Simulation summary

dissociation of adsorbed N2H4 into adsorbed NH2NH and H on Cl-precovered Rh(111) (6.0 Cl atoms per nm²), slab cell with a surface area of 1.01 nm²
functional: r2SCAN+rVV10//rev-vdW-DF2
remark: the same calculation in rev-vdW-DF2 missed its lab check on clean surfaces' barriers; any barrier to entering the layer is left out; the slab's lower magnetic state isn't used
energy of the transition state relative to the gas-phase reactant: -0.72 eV